We ran r2SCAN+rVV10 on the reaction Zr(NMe2)4 → Zr(NMe2)3* + NMe2* (Zr(NMe2)4 = tetrakis(dimethylamido)zirconium) at a full inhibitor layer of acetic acid (bound by AcOH → C2H3O2* + ½ H2; 6.7 per nm²) on clean Cu(111) (1.48 nm² surface unit cell) (remark: an unconfirmed saddle; the inhibitors move aside, over an unknown barrier) and found that its reacting Zr-N distance at the transition state is 3.58 Å, its reacting Zr-Cu distance at the transition state is 3.80 Å and its reacting N-Cu distance at the transition state is 2.41 Å.